DFT results

* gas-phase reaction Ru(cymene) + Si(OH)4 → RuH(OSi(OH)3)(cymene), second reactant: a molecular model of a silanol, in a model with no Si-H; surface modeled: silica; cymene: p-cymene: PBE0-D3(BJ)//ωB97X-D3(BJ) (ωB97X-V for some structures) (remark: not checked against measurements; another of the model's groups binds in the highest saddle, which may lie too low) activation enthalpy at 298 K (from separated reactants, triplet path) 10.6 kJ/mol
* amorphous Al2O3 surface at a coverage of 7.2 OH per nm², C atom (bonded to 2 H, N and C) of intact adsorbed BuNH2, at a coverage of 0.90/nm²: r2SCAN on r2SCAN+rVV10 geometries (remark: one small patch, and a learned potential made the glass; the surface is metastable, as it has a lower form) Bader charge of C (ground state) 0.32 e, Bader charge of C (with the core hole, counting its charge) -0.74 e, adsorbate's gain of Bader electrons with the core hole (which overstates the charge transfer) 0.10
* gaseous WF4(OMe2), name: (dimethyl ether)tetrafluorotungsten: ωB97M-V//ωB97X-D3(BJ) (remark: not checked against measurements) adiabatic ionization energy 7.23 eV
* the reaction CH3CNCH* → CH2CNCH* + H* on Al/Ir-terminated IrAl(110): harmonic transition-state theory on rev-vdW-DF2 (remark: this method missed its lab check on barriers) log10 of the forward rate constant in s⁻¹ (200 °C) 1.9, log10 of the forward rate constant in s⁻¹ (300 °C) 3.7, log10 of the forward rate constant in s⁻¹ (400 °C) 5.0, log10 of the backward rate constant in s⁻¹ (300 °C, per site at unit coverages) 5.0
* gas-phase oxidative addition of SiH2Cl2 to RhH(CO)3 to form RhH2(SiHCl2)(CO)3: collision-limit rate theory on PW6B95-D3(BJ)//ωB97X-D3(BJ) (remark: the same calculation in ωB97M-V missed its lab check on rates; no saddle was found, and the real rate may be far lower; may be far slower at low pressure) log10 of an upper bound on the rate constant in cm³ molecule⁻¹ s⁻¹ (100 °C, high-pressure limit) -9.6, log10 of an upper bound on the rate constant in cm³ molecule⁻¹ s⁻¹ (200 °C, high-pressure limit) -9.6, log10 of an upper bound on the rate constant in cm³ molecule⁻¹ s⁻¹ (300 °C, high-pressure limit) -10.1, log10 of an upper bound on the rate constant in cm³ molecule⁻¹ s⁻¹ (400 °C, high-pressure limit) -10.7
* e + CF3CN → F + CF2CN+ + 2e (dissociative ionization, gas phase), parent molecule: trifluoroacetonitrile: r2SCAN-D4//ωB97X-D3(BJ) thermochemical threshold energy at 0 K 14.37 eV
* decomposition of SiH3SiHSiH3* into SiH3SiH* + SiH3* on the Si-terminated (021) facet of TiSi2 in the C49 structure (cell axes a < c < b): harmonic transition-state theory on RPBE//rev-vdW-DF2 (remark: the saddle has no imaginary mode on a rigid slab) log10 of the forward rate constant in s⁻¹ (200 °C) 8.6, log10 of the forward rate constant in s⁻¹ (300 °C) 9.3, log10 of the forward rate constant in s⁻¹ (400 °C) 9.9, log10 of the backward rate constant in s⁻¹ (300 °C, per site at unit coverages) 7.0
* amorphous oxide of In and Ga in the atomic ratio 3:1, O atom (neighbours In at 2.04 Å (which has 6 O), In at 2.06 Å (5 O), In at 2.07 Å (3 O); 3.63 Å from the defect) at an O vacancy (charge 0; the missing O was bonded to 4 In; nearest metals In at 1.8 Å, In at 2.2 Å, In at 2.3 Å, In at 2.4 Å and Ga at 3.6 Å): DFT-r2SCAN (remark: not checked against measurements; a learned potential made the glass; with the core hole its sign may differ) initial-state O 1s binding-energy shift (relative to its element's mean in the defect-free film) -0.43 eV, initial-state O 1s binding-energy shift (relative to the same atom without the defect) -0.50 eV
* HfO2 in non-crystalline form, one N2 molecule, saddle-point configuration at one amorphous cell's bottleneck, nearest atom 1.35 Å from the bottleneck center in the gas-free matrix, minimum penetrant–matrix distance N–O 2.12 Å: r2SCAN+rVV10 (remark: a learned potential made the glass; bonds of the glass change; for the intact gas, which may also react with the glass; the gas reacts beyond the saddle; a lower path may be missing) Bader charge of the molecule -0.29 e, bond length in the molecule 1.141 Å, largest displacement of an atom of the glass 1.06 Å, strain energy of the glass 2.65 eV
* gaseous Ta(NtBu)(OH)2, name: (tert-butylimido)dihydroxotantalum: ωB97M-V without VV10//ωB97X-D3(BJ) dipole moment 0.38 D
* gaseous Hf(OSi(CH3)(OSiH3)2)CpCl2: ωB97X-D3(BJ) dipole moment 3.21 D
* gaseous Rh(NH3)⁻, triplet, anion of: amminerhodium: ωB97M-V//ωB97X-D3(BJ) (remark: the singlet is spin-contaminated, so the true gap is probably about twice this; more diffuse functions might bind the anion more; the ion is at best metastable) electronic energy of the singlet relative to the triplet 0.29 eV
* RuH(PF2)2(PF3)2(ads) → RuH(PF2)2(PF3)(ads) + PF3(ads) on Ru(0001): harmonic transition-state theory on RPBE//rev-vdW-DF2 (remark: the barrier may be far too high, as the path may not begin at the reactant's lowest pose; the path may not begin at the reactant's pose) log10 of the backward rate constant in s⁻¹ (300 °C, per site at unit coverages) 0.8
* α-quartz SiO2, vanadium substitutional on Si, spin magnetic moments of 0 and 1 μB in charge states +1 and 0, respectively: HISS mass-weighted displacement ΔQ between the charge states (+1/0) 1.86 amu^½ Å, largest displacement of an atom between the charge states (+1/0) 0.18 Å
* reaction P2H4(g) + e⁻ → PH2⁺(g) + PH2(g) + 2e⁻, parent molecule: diphosphane: r2SCAN-D4//ωB97X-D3(BJ) (remark: not checked against measurements) thermochemical threshold energy at 0 K 12.43 eV
* pristine p(2×2)-reconstructed Si(100) with buckled dimers, O atom (in C2H5O; bonded to C, and to Si of the surface) of reacted Si(OEt)4 (split into C6H15O3Si (on Si) and C2H5O (on Si)), at a coverage of 0.85/nm²: HSE06 ΔSCF on r2SCAN+rVV10 geometries (remark: its lab check passed, but had no case like this; other products may be lower) core-level O 1s binding energy (from the vacuum level of the adsorbate-free surface, calibrated to one measured line) 536.63 eV
* β-Si3N4, Pt(i) center, spin magnetic moments of 0 and 1 μB in charge states 0 and -1, respectively: DFT-HSE06 (remark: one charge is never the lowest (negative U)) transition level above valence band (0/-1) 4.23 eV, transition level below conduction band (0/-1) 1.54 eV
* near-interface carbon interstitial in SiO2/4H-SiC(1-100), 0.9 Å into the 4H-SiC from interface 1, bonded to 3 C at charge +2, bonded to 3 C + 1 Si at charge -4: TASK (remark: one site in one model; includes a wider rearrangement of the stack; the defect moves or rebonds away from this site; not converged with the cell's size; an unsure charge correction; the same calculation in HSE06 missed its lab check) transition level above valence band of 4H-SiC (0/-2) 1.71 eV, transition level above valence band of 4H-SiC (-2/-3) 2.46 eV, transition level above valence band of 4H-SiC (-3/-4) 2.83 eV
* amorphous In2O3, In atom (bonded to 5 O at 2.09 to 2.22 Å), defect-free, quenched sample 1: LAK on r2SCAN geometries (remark: such values missed their lab check, which had only other elements; a learned potential made the glass) quadrupole coupling C_Q of ¹¹⁵In 193 MHz
* W5Si3 (space group I4/mcm), Si on W's site paired with one W vacancy: RPBE + transition-state theory with r2SCAN vibrations (remark: the same calculation in r2SCAN missed its lab check on diffusion in compounds; a lower path may exist; an unusually large prefactor, for which the harmonic approximation is untested) log10 of the defect's own diffusion coefficient in cm²/s at 300 °C (along c) -25.9
* the Σ9 (111)/(-1-15)[1-10] asymmetric tilt grain boundary in CsCl-type RuAl: RPBE (remark: not checked against measurements) work of separation 3.21 J/m²
* gas-phase dissociative electron attachment e⁻ + EtOH → CH2CH2OH + H⁻, parent molecule: ethanol: r2SCAN-D4//ωB97X-D3(BJ) (remark: not checked against measurements) thermochemical threshold energy at 0 K 3.41 eV
* gas-phase dissociative ionization e⁻ + dmae → CH2NMe2 + HCHO⁺ + 2 e⁻, parent molecule: 2-dimethylaminoethoxyl radical: B2GP-PLYP-D3(BJ)//ωB97X-D3(BJ) (remark: not checked against measurements) thermochemical threshold energy at 0 K 10.87 eV
* hydrogenated a-Si containing 10 atomic percent hydrogen (represented by H12Si108), reaction Si-Si + H2 → Si-H + H-Si of one molecule with one Si-Si bond, at a 2.36 Å bond chosen as representative, where the Si under attack is bound to 4 Si and the departing Si to 4 Si, the latter's back bonds at 88°, 102° and 111° to the bond: PBE0-D3(BJ) on r2SCAN+rVV10 geometries (remark: barely checked against measurements; a learned potential made the glass; other bonds change too; some cells of the glass have a lower form; probably about 0.2 eV too low, to judge by coupled cluster on molecules) transition-state energy (relative to the free gas and the empty glass) 1.91 eV
* B-doped silica glass with B/Si = 4/15 (simulated as Si30B8O72), reaction B-O + HF → B-F + H-O of one molecule with one B-O bond, for cleavage of an individual 1.37 Å B–O bond chosen for a low-lying transition state, target B bearing 3 O, departing O shared by 1 B and 1 Si, bridging angle 124°: r2SCAN+rVV10 (remark: this method missed its lab check on reaction energies; the glass is a bond-switching model) reaction energy (from the free gas and the empty glass, negative if favourable) -0.79 eV
* gas-phase DEA reaction SiBr2I + e⁻ → SiBrI⁻ + Br: CCSD(T)//ωB97X-D3(BJ) (remark: not checked against measurements) thermochemical threshold energy at 0 K 0.53 eV
* Ir(111) with a quarter monolayer of O adsorbed at fcc hollows in a (2×2) pattern, C atom (in C5H4N; bonded to N and C, and to O of the surface) of reacted pyridine (split into C5H4N (on Ir and O) and H (on Ir)), at a coverage of 0.98/nm²: RPBE ΔSCF on r2SCAN+rVV10 geometries (remark: its lab check passed, but had no case like this; other products may be lower) core-level C 1s binding energy (from the Fermi level, calibrated to one measured line) 286.25 eV
* Si vacancy with added 3 H near the interface of HfO2/SiO2 on Si0.75Ge0.25(001) strained to Si, depth 3.1 Å in Si0.75Ge0.25 from interface 1, upper Si0.75Ge0.25(001)/SiO2 interface: DFT-r2SCAN (remark: one site in one model; the same calculation in HSE06 missed its lab check) transition level above valence band of Si0.75Ge0.25 (0/-1) 0.48 eV
* polar orthorhombic (Pca21) HfO2 with Sc on 12.5% of the cation sites and compensating vacancies on 3.12% of the O sites, stress-free, one quasi-random Hf28Sc4O62 cell: DFT (LDA) (remark: not checked against measurements) Hill bulk modulus 228 GPa, Hill shear modulus 103 GPa
* O_i point defect near the interface of a-Al2O3 on a-InGa3Zn2O8, 0.9 Å into the amorphous InGa3Zn2O8 from interface 2, bonded to 1 Al + 1 In + 1 O at charge +2, bonded to 1 Ga + 1 In + 1 Zn at charge -2: DFT-HSE06 (remark: one site in one model; a metastable level; the glass itself may hold the carrier; includes a wider rearrangement of the stack; the defect moves or rebonds away from this site; not converged with the cell's size; its depth differs with its charge; this method missed its lab check; includes rebonding) mass-weighted displacement ΔQ between the charge states (0/-1) 26.1 amu^½ Å
* gaseous Y(SH)⁺, doublet, cation of: (sulfanyl)yttrium: ωB97X-D3(BJ) harmonic wavenumber (mode 1 of 3 in ascending order) 365 cm-1, harmonic wavenumber (mode 2 of 3 in ascending order) 445 cm-1, harmonic wavenumber (mode 3 of 3 in ascending order) 2669 cm-1
* an isolated pair of neutral Tc and Sb atoms, lowest electronic state found, relative to the separate atoms: scalar-relativistic r2SCAN (remark: not checked against measurements) interaction energy (0.35 Å apart) 8532.2 eV, interaction energy (0.4 Å apart) 5862.3 eV, interaction energy (0.45 Å apart) 4214.7 eV, interaction energy (0.5 Å apart) 3131.3 eV, interaction energy (0.6 Å apart) 1797.2 eV, interaction energy (0.7 Å apart) 1034.0 eV